First-principles data

Q: What does PBEsol on HSE06 geometries give for Mn at the Al position in wurtzite AlN (q = +1, S = 3/2, approximate Cs symmetry)?
A: The N↑ − N↓ summed over all Al atoms is 0.13 electrons, the N↑ − N↓ summed over all Mn atoms is 2.66 electrons and the N↑ − N↓ summed over all N atoms is 0.21 electrons.

Q: What does r2SCAN on HSE06 geometries give for a C–Zn defect pair (C_O–Zn_Al) in alpha-Al2O3 (net charge -1, spin quantum number 1, approx. C1 local symmetry)?
A: The N↑ − N↓ summed over all Al atoms is 0.12 electrons, the N↑ − N↓ summed over all C atoms is 1.40 electrons, the N↑ − N↓ summed over all O atoms is 0.39 electrons and the N↑ − N↓ summed over all Zn atoms is 0.09 electrons.